Compound & Space group & Case & Theory & Remark & Result \\
\hline
alpha-zinc phosphide & - & uniaxial strain ε = +0.8% along [100] & DFT (PBE) & doubtful: the gap is so narrow that the bands may be inverted & electron effective mass 0.14 electron masses \\
rhombohedral TaTiB2 & R-3m, #166 & - & DFT (PBE) & - & volume 11.9 Å³ per atom \\